Calculated properties

[HSE06] Fe2CoPt2Ni intermetallic [P4mm] (remark: doubtful: it includes the strain energy of another functional's geometry): enthalpy of formation = -0.4 eV atom⁻¹
[HSE06+D3(BJ)] HfTiPt2Se6Te2 [P1] (remark: doubtful: it includes the strain energy of another functional's geometry): enthalpy of formation = -0.8 eV atom⁻¹
[MACE-MPA-0 (machine-learned potential)] Ca3Cu6As3Sb2P [P31m]: enthalpy of formation = -0.4 eV atom⁻¹
[r2SCAN] iridium tungsten oxide IrW3O8 [Immm]: enthalpy of formation = -1.7 eV atom⁻¹
[HSE06] lanthanum rhodium boride La2Rh5B4 [Fmmm] (remark: doubtful: it includes the strain energy of another functional's geometry): enthalpy of formation = -0.9 eV atom⁻¹
[HSE06] Sc6Zr3SO2 [C2/m]: enthalpy of formation = -1.3 eV atom⁻¹
[PET-OMAD-S (machine-learned potential)] KBiSTe [R3m]: enthalpy of formation = -0.7 eV atom⁻¹
[HSE06] NaAlSe2 [I-42d]: enthalpy of formation = -1.2 eV atom⁻¹
[WC] sodium yttrium chloride Na3YCl6 [R-3]: enthalpy of formation = -2.1 eV atom⁻¹
[LDA] ZrW2MoSe3S5 [Pm] (remark: doubtful: it includes the strain energy of another functional's geometry): enthalpy of formation = -0.9 eV atom⁻¹
[r2SCAN+SOC] Ca2LaYGa4SiGe3 [Cm] (remark: doubtful: it includes the strain energy of another functional's geometry): enthalpy of formation = -0.7 eV atom⁻¹
[LDA] half-Heusler VRuSb (remark: doubtful: it includes the strain energy of another functional's geometry): enthalpy of formation = -0.2 eV atom⁻¹
[LDA] chalcopyrite MgSnSb2 (remark: doubtful: it includes the strain energy of another functional's geometry): enthalpy of formation = -0.1 eV atom⁻¹
[HSE06] V3Mo8 [C2/m] (remark: doubtful: it includes the strain energy of another functional's geometry): enthalpy of formation = -0.1 eV atom⁻¹
[r2SCAN+rVV10] strontium iron nitride SrFeN2 [P21/c] (remark: doubtful: it includes the strain energy of another functional's geometry): enthalpy of formation = -0.6 eV atom⁻¹
[r2SCAN] La5Ga2 intermetallic [C2/c]: enthalpy of formation = -0.4 eV atom⁻¹
[r2SCAN] Au6In2Bi3Sb [Pm]: enthalpy of formation = -0.1 eV atom⁻¹
[PBEsol] TaNb5 intermetallic [F-43m]: enthalpy of formation = 0.1 eV atom⁻¹
[r2SCAN] CrOCl [Pmmn], 2D form, 1-layer-thick film (remark: doubtful: it includes the strain energy of another functional's geometry): enthalpy of formation = -2.0 eV atom⁻¹
[MACE-MPA-0 (machine-learned potential)] Nb8Ni3Pt intermetallic [I4mm]: enthalpy of formation = -0.2 eV atom⁻¹
[PET-OMat-S (machine-learned potential)] TaW3N4 [P-6m2]: enthalpy of formation = -0.4 eV atom⁻¹
[r2SCAN+rVV10] Pb3SSeTe [C2/m]: enthalpy of formation = -0.6 eV atom⁻¹
[PET-MAD-S 1.6 (machine-learned potential)] PtPd6Ag2 intermetallic [C2/m]: enthalpy of formation = 0.0 eV atom⁻¹
[HSE06] hafnium gold tin nitride Hf4AuSnN2 [P-6m2] (remark: doubtful: it includes the strain energy of another functional's geometry): enthalpy of formation = -1.1 eV atom⁻¹